a-W₆₀Zr₂₆Ta₁₄ / r²SCAN (remark: a learned potential made the glass; not converged) / thermopower at room temperature: 1.8 uV/K
glassy 37.9B₂O₃–62.1CaO (mol%) / r2SCAN+rVV10 (remark: a learned potential made the glass) / electronic dielectric constant ε_el: 2.71 / zero-frequency dielectric constant: 8.42